Simulation summary

Formula  Space group  Case  Method  Result
Ga7Al8Sb17  P1, no. 1  no spin  HSEsol  calculated band gap 0.49 eV
Zr3CuGa3  C2/m  -  r2SCAN  density ρ 7.19 g/cm³; decomposition energy (negative if stable) 12 meV per atom; atomization energy per atom 4.83 eV per atom; DOS at EF 0.53 per eV per atom
Sr7Mn4InSb4O24  P1  -  HSE06  magnetic moment per atom 0.03 Bohr magnetons per atom
tetragonal mercury(II) oxide  -  -  HSE06  magnetic moment per atom 0.00 Bohr magnetons per atom